Calculations on Al2 Cu1 Ru3 in P3m1 with hybrid DFT (HSE06) yield a N(E) within ~0.2 eV of EF of 0.688 states/eV per atom.

With DFT (PBEsol), we obtain for C1 Si3 in C2/m ((001) in-plane biaxial strain of +0.75%) a N(E) within ~0.2 eV of EF of 0.268 states/eV per atom.